Simulation summary

Crystal; Case; Method; Remark; log10 of the high-pressure-limit rate constant (cm³ molecule⁻¹ s⁻¹) at 100 °C; log10 of the high-pressure-limit rate constant (cm³ molecule⁻¹ s⁻¹) at 200 °C; log10 of the high-pressure-limit rate constant (cm³ molecule⁻¹ s⁻¹) at 300 °C; log10 of the high-pressure-limit rate constant (cm³ molecule⁻¹ s⁻¹) at 400 °C
gas-phase oxidative addition Rh(C2H4)Cp + H2O → RhH(C2H4)Cp(OH); -; transition-state theory with Eckart tunneling on CCSD(T)//ωB97X-D3(BJ); "the same calculation in ωB97M-V missed its lab check on rates; may be far slower at low pressure; its basis overbinds saddles with such heavy atoms, so the barrier is probably too low"; -17.5; -16.7; -16.1; -15.7
bimolecular gas-phase exchange Rh(CH2CHCH2)3 + BH3 → RhH(CH2CHCH2)2 + BH2CH2CHCH2; -; transition-state theory with Eckart tunneling on PW6B95-D3(BJ)//ωB97X-D3(BJ); "not checked against measurements; a lower saddle may exist; overstated, as the saddle lies below the reactants"; -14.9; -14.7; -14.6; -14.5
gas-phase abstraction pathway from SiHCl3 + H to SiHCl2 + HCl; -; transition-state theory with Eckart tunneling on PW6B95-D3(BJ)//ωB97X-D3(BJ); -; -19.4; -17.5; -16.2; -15.4
homogeneous gas reaction OsO4 + SiH4 → OsH(O)3(SiH3O) (addition route); -; transition-state theory with Eckart tunneling on r2SCAN-D4//ωB97X-D3(BJ); "not checked against measurements; may be far slower at low pressure"; -30.4; -26.6; -24.0; -22.2
gas-phase conversion of SiH2I2 to SiHClI2 via protonolysis by HCl with release of H2; -; transition-state theory with Eckart tunneling on PBE0-D3(BJ)//ωB97X-D3(BJ); the same calculation in ωB97M-V missed its lab check on rates; -32.3; -28.2; -25.5; -23.5
gas-phase reaction SiCl3(CH2CH2CH3) + SiH3OSiOSiH3 → SiCl(OSiH3)2(SiCl2(CH2CH2CH3)); "second reactant: a molecular model of a twofold Si, which is a silylene; surface modeled: silica"; transition-state theory with Eckart tunneling on r2SCAN-D4//ωB97X-D3(BJ); not checked against measurements; -21.0; -19.9; -19.2; -18.7
bimolecular gas-phase exchange Zn(CH3)2 + Si2H6 → ZnH(CH3) + CH3SiH2SiH3; -; transition-state theory with Eckart tunneling on PW6B95-D3(BJ)//ωB97X-D3(BJ); not checked against measurements; -32.8; -28.8; -26.2; -24.3
gas-phase reaction Al(CH3CH(CH3)O)(CH3)2 + Si(OH)(OSiH3)3 → Al(OSi(OSiH3)3)(CH3CH(CH3)O)(CH3) + CH4; "second reactant: a molecular model of a lone silanol; surface modeled: silica"; transition-state theory with Eckart tunneling on ωB97M-V//ωB97X-D3(BJ); "not checked against measurements; overstated, as the saddle lies below the reactants"; -14.1; -15.0; -15.6; -16.0
gas-phase oxidative addition of CH3OH to Co(CO)2(NO) to form CoH(CH3O)(CO)2(NO); -; transition-state theory with Eckart tunneling on PBE0-D3(BJ)//ωB97X-D3(BJ); "the same calculation in ωB97M-V missed its lab check on rates; spin-contaminated; may be far slower at low pressure"; -33.8; -29.8; -27.1; -25.1
gas-phase protolysis WH2Cp2 + CH3OH → WH(CH3O)Cp2 + H2; -; transition-state theory with Eckart tunneling on PBE0-D3(BJ)//ωB97X-D3(BJ); the same calculation in ωB97M-V missed its lab check on rates; -44.5; -38.2; -33.9; -30.9
gas-phase ligand exchange Pt(acac)2 + AlH(CH3)2 → PtH(acac) + Al(acac)(CH3)2; acac: acetylacetonate; transition-state theory with Eckart tunneling on PW6B95-D3(BJ)//ωB97X-D3(BJ); "not checked against measurements; overstated, as the saddle lies below the reactants; the pair may be trapped as a complex"; -12.6; -13.0; -13.3; -13.5
gas-phase reaction MoO2Br2 + Si(OH)(OSiH3)3 → MoO2(OH)Br + SiBr(OSiH3)3; "second reactant: a molecular model of a lone silanol; surface modeled: silica"; transition-state theory with Eckart tunneling on r2SCAN-D4//ωB97X-D3(BJ); not checked against measurements; -29.5; -26.9; -25.2; -23.9